Simulation summary

[r2SCAN+rVV10] CsCuIF (P3m1): electron effective mass in the ab plane = 0.20 m0, me* along c = 0.75 m0
[DFT-r2SCAN] Cu3Al (Pmmm): Cu 3d PDOS per atom integrated over occupied states = 9.8, centroid of the occupied Cu 3d PDOS (EF = 0) = -3.45 eV, Al 3p PDOS per atom integrated over occupied states = 2.7, centroid of the occupied Al 3p PDOS (EF = 0) = -4.38 eV